Within DFT-HSE06, the Si–Si complex (Si_N–Si_N) in β-silicon nitride (most favourable atomic arrangement for each defect charge) (remark: not checked against measurements) is found to have a relaxation volume in charge state -2 with the Fermi level at the valence band maximum of 22.0 Å^3, a charge-state -2 relaxation volume, Fermi level pinned to the conduction band edge of 17.6 Å^3, a dΔE_f/dε for (001) in-plane biaxial strain (positive in tension), q = -2, εF = 0 at the VBM of -477 meV/%, a strain derivative of the defect formation energy for uniaxial stress along [100] (tensile strain positive), charge state -2, EF at the VBM, minimum over defect orientations of -383 meV/% and a max ∂E_form/∂ε for [100] uniaxial stress, tension positive, maximum taken over orientations, charge state q = -2, εF = VBM of 173 meV/%.
The O interstitial in cubic CoSi₂ (cobalt disilicide) in Fm-3m, #225 (alternative low-energy O site with 2 Si neighbours, off-lattice Co relaxation, 1.08 Å from the closest ideal Co position) was studied in DFT-r2SCAN (remark: rough, from a coarse k-mesh), where its relaxation volume equals 7.5 Å^3.
A defect pair of vanadium substituting for Si and a C monovacancy in 4H-silicon carbide in P6₃mc, #186 (most favourable atomic arrangement for each defect charge) was studied in DD-r²SCAN (remark: the spin is unsure; not checked against measurements), where its V_rel (q = 0) equals -0.5 Å^3, its rate of change of formation energy with (001) in-plane biaxial tensile strain at charge 0 equals -87 meV/%, its lowest slope of formation energy vs. tensile strain among defect orientations, uniaxial stress along [100], charge 0 equals -68 meV/% and its strain derivative of the defect formation energy for uniaxial stress along [100] (tensile strain positive), charge state 0, maximum over defect orientations equals 31 meV/%.
The N interstitial in trigonal W₂C (ditungsten carbide) in P-31m, #162 (most stable site, N replaces C and kicks it off its lattice site, N bonded to 6 W, displaced C off-lattice) was studied in DFT-r2SCAN (remark: rough, from a coarse k-mesh), where its relaxation volume equals 4.0 Å^3.